First-principles data

MS0 run on AgCrP₂S₆ in P2/c (remark: not the ground state) finished: maximum spin magnetic moment on a single atom = 2.900 Bohr magnetons